Simulation summary

Formula	Space group	Case	Functional	Result
C6 Fe1 Mn1 N6 Rb2	No. 225	under uniaxial strain of +1% in the [111] direction	r²SCAN-L	density of states within about 0.4 eV of the Fermi level 0.257 states/eV per atom; spin polarisation near the Fermi level -99.06 %; largest spin moment on one atom 0.936 μB
Fe4 Ga5 Ni1	No. 123	-	v2-sregTM	density of states within about 0.2 eV of the Fermi level 0.888 states/eV per atom; spin polarisation near the Fermi level -61.59 %; largest spin moment on one atom 0.941 μB
LaYNi4Ga2	P-6m2	+1.2% biaxial strain in the (0001) plane	HLE17	calculated band gap 0.00 eV
Co1 Hf4 Ni3 Si4	No. 25	-	DFT (r2SCAN)	volume 16.2 Å³ per atom
CoCuIn	I4mm	-	optB88-vdW	formation energy 0.22 eV per atom
Ca1 O6 P1 Pd1	No. 149	-	PET-OMat-S (machine-learned potential)	volume 11.7 Å³ per atom
Al3 B1 N1 P3	No. 8	(010) in-plane biaxial strain of +1%	DFT-PBEsol	reflectance at 589 nm 32.66 %; refractive index at 589 nm 3.638; extinction coefficient at 589 nm 0.312; refractive index at 193 nm 1.703; extinction coefficient at 193 nm 2.707
Mg1 Se6 Sn5	No. 12	-	SOGGA	volume 25.2 Å³ per atom
Pb1 Sn2 Te4 Zn1	No. 99	-	PET-MAD-S 1.6 (machine-learned potential)	formation energy -0.28 eV per atom
Co7 Ir2 Ni1	No. 156	at 20 GPa	DFT-PBEsol	density of states within about 0.2 eV of the Fermi level 1.112 states/eV per atom; spin polarisation near the Fermi level -5.56 %; largest spin moment on one atom 1.604 μB
Ba4 I2 Pt1 Te1	No. 10	-	DFT-PBEsol	formation energy -1.42 eV per atom
Ba1 Sn1	No. 194	-	optPBE-vdW	formation energy -0.53 eV per atom